Computed values

Crystal, Symmetry, Case, Functional, Remark, Result
Ba₂CaO₉Ti₃, Cmmm, +2.4% shear strain between [001] and [100], PBEsol, doubtful, hole effective mass (harmonic mean over directions) 1.184 mₑ
Al₂LuO₆Sc, I4̄2m, on the lattice of LaScAl2O6, r2SCAN, -, min. optical phonon freq. at Γ (imag. as negative) -251.0 cm-1
Ge₂N₄Si, R3m, +1.5% biaxial strain in the (11-20) plane, PBEsol, -, atomic volume 9.6 Å^3/atom
Co₂LiSn, Fm3̄m, -, BLYP, -, bulk modulus B 110 GPa
Al₃As₂P, P3m1, -, PET-OMAD-S (machine-learned potential), -, E_f -0.47 eV/atom
Na2MnV2O7, P-421m, -, PBE+U, -, atomic volume 16.0 Å^3/atom
AlB₅N₆, P6̄2m, +1.5% biaxial strain in the (0001) plane, PBE+D3(BJ), -, atomic volume 9.7 Å^3/atom
Li₂MgSn, Fm3̄m, -, LDA, -, min. optical phonon freq. at Γ (imag. as negative) 147.3 cm-1
Al₂O₆PbTi, I4̄2m, -, PBEsol, -, computed band-gap energy 0.86 eV
gamma-TiCu, P4/nmm, -1% uniaxial strain along [001], LDA (VWN), -, electronic density of states near the Fermi level (within about 0.2 eV) 0.617 states/eV per atom; Fermi-surface average of v_F 3.651 10⁵ m/s
GeSi₃, P4̄m2, -, GFN1-xTB (tight binding), -, bulk modulus B 81 GPa
MoN₂Ti, R3̄m, at 6 GPa, PBE, -, a-axis length 2.989 Å; lattice parameter c 14.99 Å; ρ_calc 7.379 g/cc; average nearest-neighbour interatomic distance 2.110 Å; distance from titanium to the closest atom in its first coordination shell 2.088 Å; maximum first-shell bond length around titanium 2.088 Å